| Formula | Space group | System | Functional | Remark | Result |
|---|---|---|---|---|---|
| Mo(PhEt)2 adsorbed on Mo(110) precovered with 9.1 O per nm² | - | 1.75 nm² cell, PhEt: ethylbenzene | rev-vdW-DF2 | includes a transfer of charge that depends on the cell, and is probably overstated | Bader charge on the adsorbate (net) 0.66 e; ΔΦ_ads -1.85 eV; highest-frequency harmonic mode of the adsorbate 3136 1/cm |
| amorphous La2O3 on amorphous HfO2 | - | O atom (bonded to 3 La at 2.30 to 2.35 Å; 6.3 Å into the amorphous La2O3 from the interface) in a stack | PBEsol ΔSCF on HSE06 geometries | atoms' shifts narrowly missed their lab check; one small model of the interface | O 1s binding energy shift relative to the average inside the amorphous La2O3 -0.21 eV; initial-state O 1s core-level shift with respect to the average line position inside the a-La2O3 -0.17 eV; final-state contribution to the O 1s core-level shift relative to the mean line inside the amorphous La2O3 -0.04 eV |
| LuRuB2 | Pnma | r2SCAN structure, axes b < a < c | r2SCAN + Boltzmann transport with a constant mean free path | this method missed its lab check | apparent carrier conc. n_Hall at 295 K (from magnitude of avg. RH) 1.57 ×10²² cm⁻³; Hall mobility per nanometre of carrier mean free path (T = 295 K) 1.83 cm² V⁻¹ s⁻¹ |
| polar orthorhombic (Pca21) ZrO2 with Ce on 6.25% of the cation sites | - | (001) film at -2% biaxial strain, one quasi-random Zr30Ce2O64 cell, single domain, axis 1 the long one and 3 along the polarization as counted from fluorite | r2SCAN+rVV10 | not checked against measurements | effective piezoelectric coefficient d33,f of a clamped film along the film normal -2.81 pm/V |